First-principles data

- CrGaAl2 [I4/mmm], neutral chromium-on-gallium antisite defect, 32-atom simulation cell: PBEsol+DMFT max. long-lived d moment (PM state) 3.398 μB, largest instantaneous d-shell moment m_inst 3.652 μB
- Ni3Cu7(010) surface [C2/m], film thickness 3.5 Å: PBEsol+DMFT max. long-lived d moment (PM state) 0.492 μB, largest instantaneous d-shell moment m_inst 0.987 μB, quasiparticle mass renormalization 2.370
- Mo2NbVSe8 [Pmm2]: PBEsol+DMFT max. long-lived d moment (PM state) 0.416 μB, largest instantaneous d-shell moment m_inst 1.859 μB, quasiparticle mass renormalization 1.241
- LT-TiPtGe, chromium-on-titanium substitution, 12.5% Cr-doped: PBEsol+DMFT max. long-lived d moment (PM state) 2.934 μB, largest instantaneous d-shell moment m_inst 3.310 μB
- L12 Ni3Fe [Pm-3m], Mo substituting for Fe, 11.1% Mo: PBEsol+DMFT max. long-lived d moment (PM state) 2.580 μB, largest instantaneous d-shell moment m_inst 2.781 μB
- NbFeNi2(100) surface [I4/mmm], film thickness 5.4 Å: PBEsol+DMFT max. long-lived d moment (PM state) 2.497 μB, largest instantaneous d-shell moment m_inst 2.715 μB
- beta-Ga2O3 [C2/m], Ni substituting for Ga (6-fold site), 12.5% Ni: PBEsol+DMFT max. long-lived d moment (PM state) 0.977 μB, largest instantaneous d-shell moment m_inst 1.325 μB
- B2 CoFe [Pm-3m]: PBEsol+DMFT max. long-lived d moment (PM state) 2.320 μB, largest instantaneous d-shell moment m_inst 2.621 μB
- WNi2, (110)-cut slab, thickness ≈ 11 Å, indexed as {111} in the underlying cubic cell, Co substituted for the outermost Ni: PBEsol+DMFT max. long-lived d moment (PM state) 0.333 μB, largest instantaneous d-shell moment m_inst 1.501 μB, quasiparticle mass renormalization 1.375
- BaSrMnO4 [I4mm], lead-on-strontium substitution, 1 of 4 replaced: PBEsol+DMFT max. long-lived d moment (PM state) 2.956 μB, largest instantaneous d-shell moment m_inst 3.157 μB
- AuAgPd2In [Cm]: PBEsol+DMFT max. long-lived d moment (PM state) 0.020 μB, largest instantaneous d-shell moment m_inst 0.634 μB, quasiparticle mass renormalization 1.025
- RbRuF6 [R-3m]: PBEsol+DMFT max. long-lived d moment (PM state) 2.597 μB, largest instantaneous d-shell moment m_inst 2.829 μB
- BaMoO3 [P63/mmc], neutral vacant barium site (site 1 of 2), 40-atom simulation cell: PBEsol+DMFT max. long-lived d moment (PM state) 0.535 μB, largest instantaneous d-shell moment m_inst 1.682 μB
- ZrFe3B2 [P6/mmm], nitrogen-on-boron substitution, 1 of 12 replaced: PBEsol+DMFT max. long-lived d moment (PM state) 0.540 μB, largest instantaneous d-shell moment m_inst 1.811 μB
- σ-Ni2P2O7 [P21/c], (010) surface, 9.8 Å film: PBEsol+DMFT (remark: not the ground state) max. long-lived d moment (PM state) 1.913 μB, largest instantaneous d-shell moment m_inst 1.936 μB
- β-CoSO4: PBEsol+DMFT (remark: not the ground state) max. long-lived d moment (PM state) 2.881 μB, largest instantaneous d-shell moment m_inst 2.902 μB
- Mg3Rh2Cu [P4/mmm], (101) surface, 11.9 Å film: PBEsol+DMFT max. long-lived d moment (PM state) 0.129 μB, largest instantaneous d-shell moment m_inst 1.042 μB, quasiparticle mass renormalization 1.142
- VSiSb(100) surface [P4/nmm], film thickness 7.0 Å: PBEsol+DMFT max. long-lived d moment (PM state) 1.813 μB, largest instantaneous d-shell moment m_inst 2.540 μB
- C14 Laves phase HfMn2: PBEsol+DMFT max. long-lived d moment (PM state) 0.975 μB, largest instantaneous d-shell moment m_inst 2.281 μB
- FeSb2O6 [P42/mnm]: PBEsol+DMFT max. long-lived d moment (PM state) 3.835 μB, largest instantaneous d-shell moment m_inst 3.862 μB
- HfZr2TiSe8 [P3m1], indium-on-zirconium substitution (site 1 of 2), 1 of 8 replaced: PBEsol+DMFT max. long-lived d moment (PM state) 0.000 μB, largest instantaneous d-shell moment m_inst 1.442 μB
- CoNiSnSb [Pmma]: PBEsol+DMFT max. long-lived d moment (PM state) 0.180 μB, largest instantaneous d-shell moment m_inst 1.372 μB, quasiparticle mass renormalization 1.334
- D019 Fe3Ga, silver-on-iron substitution, 8.33% Ag-doped: PBEsol+DMFT max. long-lived d moment (PM state) 1.689 μB, largest instantaneous d-shell moment m_inst 2.287 μB
- Y2MnAuC [P4/mmm], nitrogen-on-carbon substitution, 1 of 6 replaced: PBEsol+DMFT max. long-lived d moment (PM state) 3.132 μB, largest instantaneous d-shell moment m_inst 3.385 μB